DFT results

palladium at the Σ5 (210)[001] symmetric tilt grain boundary in fcc copper, replacing the most tightly squeezed copper atom, one solute atom for every 0.86 nm² by r²SCAN (remark: this method missed its lab check) => segregation energy relative to a substitutional site in bulk Cu (negative = favorable segregation) 0.01 eV